HSE06 predicts that Ga3Al3P4Sb2 (space group P3m1) has a c33 of 156.0 GPa, a c44 of 38.71 GPa, a Poisson's ratio from the Hill-averaged bulk and shear moduli of 0.246, a hardness (Vickers, empirical estimate) of 6.702 GPa, a polycrystalline longitudinal elastic wave velocity v_l of 5.798 km/s and a transverse wave speed c_T in a polycrystalline solid of 3.363 km/s.

PBEsol+SOC predicts that UCo2Si2 (space group Fmmm) has a calculated band-gap energy of 0.0 eV.